Computed values

## MgInCr4Se8 (F-43m), (111) surface, ending in Cr over Mg
r²SCAN results
work function: 3.7 eV

## Sr4AgZn3 (Pmm2), (100) surface, ending in Sr2Zn2 over Sr2AgZn
r²SCAN results
work function: 2.9 eV